At the RPBE level, solute H at the coherent Rh(111)/Ru(0001) heterointerface (one solute atom per 0.75 nm², matched at 1:1 surface cells, rotated by 0°, Ru strained by -0.6% and -0.6%) (remark: the same calculation in r2SCAN missed its lab check; an idealized interface, with no sites tried inside the Ru; the conductor would break within itself first) shows a change in Griffith work of interfacial separation per solute atom (Rice-Wang, negative if embrittling), solute on the ruthenium fracture surface of -0.79 eV.
According to r2SCAN-D4/SMD//B3LYP-D4, Ti–O bond rupture upon HF2⁻ attack on the Ti-silicate model compound Ti(OH)3-OSi(OH)3 in aqueous media (3 further explicit waters, etchant at 1 mol/L, a path on which the metal first binds the new group) (remark: this method missed its lab check; the change with temperature is unreliable; the metal has fewer neighbors than in many solids, so may react far more easily than its film; the metal may hold too few waters; ωB97M-V's barriers on metals are below measured ones; forms with a further bridge, which can be much lower, were left out) has a log10 of the Eyring rate constant per bond (s⁻¹) at 80 °C and 1 M etchant of 6.4.
According to r2SCAN+rVV10 with HSE06 band edges, O incorporated on the Te sublattice in 2H-MoTe2 (P63/mmc, #194) has a sole stable charge state of 0.00 e.
According to LDA, a parallel bilayer of WS2 sliding from AbA BcB to AbA CaC stacking (sites lettered from the bottom, anions in capitals) (remark: not checked against measurements) has an energy per unit length of a shear soliton (FK model) of 1.103 eV/nm, an energy per unit length of a tensile strain soliton (FK model) of 1.747 eV/nm and a FK-model width of a tensile domain boundary of 6.25 nm.
According to harmonic transition-state theory on RPBE//rev-vdW-DF2, *N2H4 + *F → *NH2NH + *HF on Mo(110) (remark: a lower minimum lies just before the saddle) has a log10 of the forward rate constant in s⁻¹ at 200 °C, per site at unit coverages of 5.0, a log10 of the forward rate constant in s⁻¹ at 300 °C, per site at unit coverages of 6.3 and a log10 of the forward rate constant in s⁻¹ at 400 °C, per site at unit coverages of 7.2.
According to RPBE, the FCC Ir symmetric tilt grain boundary (Σ33, rotation axis [1-10], GB plane (441)) (remark: not checked against measurements; the cut leaves faces that lie above the crystal's plain ones) has a work of separation of the interface of 4.18 J/m^2.
At the ωB97M-V/SMD//B3LYP-D4 level, the aqueous cleavage of the Si-O bond of Si(OH)3-OSiH3 (a cluster model of SiO2) by water (helped by acetic acid) (3 further explicit waters, etchant at 1 mol/L, an alternative to the lowest path found, associative path) (remark: this method missed its lab check) shows a Δ‡G at 25 °C (greatest increase from the reactants or any preceding local minimum) of 80.5 kJ/mol.
According to RPBE//rev-vdW-DF2, atomic O adsorbed on W(110) (remark: the same calculation in rev-vdW-DF2 missed its lab check) has a formation energy (reference species: H2O(g), H2(g)) of -1.44 eV.
At the PBE0-D3(BJ)//ωB97X-D3(BJ) level, the gas-phase dissociative ionization e⁻ + Sn(OtBu)2 → Sn(OtBu) + OtBu⁺ (rearranged) + 2 e⁻ (remark: not checked against measurements) shows a thermochemical threshold at 0 K of 9.32 eV.
At the ωB97X-D3(BJ) level, the gas-phase reaction Si(OCH3)3(CH2CH2CH3) + B(OH)(OSiH3)2 → Si(OCH3)2(CH2CH2CH3)(OB(OSiH3)2) + CH3OH (second reactant: a molecular model of boron's hydroxyl; surface modeled: silica) shows a reaction entropy change ΔS at 298 K and a pressure of 1 bar of -17.6 J/(mol K) and a ΔZPE_rxn of -2.4 kJ/mol.
According to RPBE on rescaled r2SCAN geometries, a freestanding [110]-oriented nanowire, 1.52 nm in diameter, of Au (Fm-3m, #225) (30 atoms per repeat, 300 K, current along the wire) (remark: not checked against measurements) has a G_ball (ΔEF = -0.2 eV) of 21.6 G₀, a G_ball (ΔEF = -0.1 eV) of 22.1 G₀, a G_ball (ΔEF = +0.1 eV) of 22.5 G₀ and a G_ball (ΔEF = +0.2 eV) of 22.0 G₀.
According to r2SCAN, an In atom (bonded to 6 O; 3.29 Å from the defect) at interstitial H (charge -1; as H on metal; nearest metals Ga at 1.7 Å, Zn at 1.7 Å, Ga at 3.0 Å, In at 3.3 Å and Ga at 3.4 Å) in a-InGaZnO4 (remark: such values missed their lab check, which had only other elements; a learned potential made the glass; the structure isn't a minimum in HSE06; usually not the lowest form at this charge) has a quadrupole coupling constant C_Q of ¹¹⁵In of 126 MHz and a η (EFG) of 0.21.